DFT results

* low-density amorphous InGaZnO4 (5.53 g/cm³), O atom (bonded to 2 In and 1 Zn; 3.18 Å from the defect) at interstitial H (charge +1; as a hydroxyl; nearest metals Zn at 2.3 Å, Ga at 2.5 Å, In at 2.6 Å, Zn at 2.8 Å and In at 2.9 Å): r²SCAN (remark: such values missed their lab check; a learned potential made the glass) ¹⁷O NMR quadrupolar coupling parameter C_Q 4.66 MHz, asymmetry ηQ of the quadrupole coupling tensor 0.83
* α-quartz SiO2(10-10) with 7.6 vicinal silanols per nm², surface O atom (bonded to 2 Si; 2.6 Å below the surface's top heavy atom; one of 10 alike): r2SCAN on r2SCAN+rVV10 geometries ground-state Bader charge of O -1.62 e, Bader charge on O in the core-hole state, including the charge of the hole -0.90 e, range of initial-state O 1s core-level shifts among like atoms (max − min) 0.13 eV
* CH2C(CH)CH2O adsorbed on the Ru(10-15) surface: rev-vdW-DF2 Bader charge on the adsorbate (net) -1.10 e, ΔWF on adsorption, 1.35 nm² per adsorbate -0.29 eV, largest harmonic frequency of the adsorbed species 3015 cm^-1
* the gas-phase reaction Si(OMe)3(hfac) → Si(OMe)3 + hfac, hfac: hexafluoroacetylacetonato: a collision-limit estimate on PBE0-D3(BJ) (remark: not checked against measurements) upper bound on log10(k∞/s⁻¹) at 200 °C -27.7, upper bound on log10(k∞/s⁻¹) at 300 °C -19.1, upper bound on log10(k∞/s⁻¹) at 400 °C -13.1